HSE06 gives Cu at the Mg position (site 2 of 3) in Mg5 O8 Zn3 in R-3m (20% Cu) a cell parameter a of 2.984 angstrom, a lattice constant c of 58.92 angstrom, an average distance from the dopant site to its 6 nearest neighbors of 2.187 angstrom and a change in cell volume per atom of 0.644 %.
r2SCAN+D3(BJ) predicts that a neutral Hf interstitial in Hf2Sn2S3Se5 in P3m1 (36-atom cell, from the pure elements) has a formation energy of -2.12 eV.
r2SCAN gives Al3 Ru2 in I4/mmm a cell parameter a of 3.076 angstrom, a lattice constant c of 14.28 angstrom, a density of 6.958 g cm⁻³, a mean NN distance of 2.541 angstrom and a shortest nearest-neighbor distance of 2.515 angstrom.
r2SCAN+SOC predicts that Al at the Si position in As4 Ge1 Si1 Zn2 in I-42m (1 in 4) has a substitutional energy of -0.58 eV.
HSE06 gives a neutral Sr vacancy in B2 O6 Pb1 Sr1 in R-3 (40-atom cell, from the pure elements) (remark: doubtful: it includes the strain energy of another functional's geometry) a formation energy of 12.34 eV.
r2SCAN+rVV10 gives Nb1 Rh1 in Pmma an electronic DOS in a window of about ±0.4 eV centered on the Fermi energy of 0.861 states/eV per atom.
r2SCAN predicts that Lu at the Y position in Al2 Cu3 Y1 in Cmcm (1 in 4) has an electronic DOS in a window of about ±0.4 eV centered on the Fermi energy of 0.393 states/eV per atom.
r2SCAN gives W at the Nb position (14-fold site) in Mo1 Nb5 Ti2 in I4/mmm (1 in 20) a substitutional energy of 0.02 eV.
rVV10 gives Ga1 In3 S1 Se3 in Pm a formation energy per atom of -0.52 eV per atom.
r2SCAN predicts that O at the S position (next to 1 Mn and 2 Nb) in a sheet of Mn2 Nb1 S6 (1 in 18) has a cell parameter a of 3.352 angstrom, a lattice parameter b of 17.18 angstrom, a vertical height h between the lowest and highest atoms of 3.182 angstrom, an average distance from the dopant site to its 3 nearest neighbors of 2.019 angstrom and a relative variation of the area per atom of -1.085 %.
BEEF-vdW predicts that a neutral Pd vacancy in Mn2Pt9Pd in P4/mmm (48-atom cell) has an electronic DOS in a window of about ±0.4 eV centered on the Fermi energy of 0.996 states/eV per atom, a spin polarization near the Fermi level of 10.49 % and a maximum spin magnetic moment on a single atom of 3.885 μB.
r2SCAN predicts that Cd2 Se1 Te2 Zn1 (010) in Cm (8.8 Å film) has an electron affinity χ of 3.74 eV.
r2SCAN+rVV10 predicts that Co substituting for Ni in PtPdNi2Si2 in P4mm (1 in 8) has a substitutional energy of 0.34 eV.
r2SCAN predicts that Co3 Ge2 Ru3 Si1 in P-62m has a density of 9.346 g cm⁻³, a mean NN distance of 2.463 angstrom, a cell parameter a of 6.772 angstrom, a lattice constant c of 2.923 angstrom, a Ru–neighbour distance averaged over the 12 closest atoms of 2.663 angstrom and a Co–neighbour distance averaged over the 12 closest atoms of 2.683 angstrom.
TASK predicts that Sb substituting for Hf in rock-salt HfN in Fm-3m (1 in 27) has an electronic DOS in a window of about ±0.4 eV centered on the Fermi energy of 0.268 states/eV per atom.
HSE06 gives Al3 Ga1 In1 Sb5 in Cm a shortest nearest-neighbor distance of 2.661 angstrom.
PBEsol+U gives TiRuO3 in P21/m (remark: doubtful) a hole effective mass m_h* harmonically averaged over directions of 6.551 m₀.
r2SCAN gives As2 Ga1 In4 Sb3 in I-4m2 a cell parameter a of 4.454 angstrom, a lattice constant c of 31.41 angstrom, a density of 5.565 g cm⁻³, a mean NN distance of 2.704 angstrom and a shortest nearest-neighbor distance of 2.560 angstrom.
HSE06 predicts that the (100) surface of AgCd2GaS4 in I-42m (14.4 Å film) has a VBM depth below vacuum of 6.95 eV.
r2SCAN predicts that Ce1 Ge2 Rh2 (100) in I4/mmm (4.1 Å film) (remark: doubtful) has a total magnetic moment per atom of 0.17 μB per atom.
EV93 predicts that Ag1 Sr4 in Fdd2 has an electronic DOS in a window of about ±0.2 eV centered on the Fermi energy of 1.002 states/eV per atom.
r2SCAN predicts that Ga1 In5 Sb6 in P1 has a cell parameter a of 6.477 angstrom, a lattice parameter b of 7.939 angstrom and a lattice constant c of 9.181 angstrom.
HSEsol+SOC gives Co1 Hf2 Sn1 (010) in P21/m (5.4 Å film) (remark: doubtful: it includes the strain energy of another functional's geometry) a surface energy γ of 1.94 J/m².
vdW-DF-cx predicts that Mg3 Zn2 in C2/m has an electronic DOS in a window of about ±0.4 eV centered on the Fermi energy of 0.309 states/eV per atom.